DFT results

α-quartz SiO2(0001) with 9.7 geminal silanols per nm², one impact of a neutral 25 eV Ar atom, incident along the normal, aimed at a point 0.1 Å from the highest Si atom, on a line that passes 1.36 Å from O at the top and 1.42 Å from O 0.2 Å below the top, slab at 0 K | r2SCAN molecular dynamics (remark: one trajectory, not a mean) | maximum depth d_max of Ar below the topmost host atom (negative above it): -0.35 angstrom | distance of closest approach between the projectile and any H atom: 2.35 angstrom | distance of closest approach between the projectile and any O atom: 1.88 angstrom | distance of closest approach between the projectile and any Si atom: 1.62 angstrom